[HSE06] Hf2NbAg (space group P4/mmm, no. 123), (110) facet, 4.8 Å film: work function φ = 4.12 eV
[PBEsol] Sr3YZn4 (space group P4/mmm, no. 123), (110) facet, 13.2 Å film: work function φ = 2.97 eV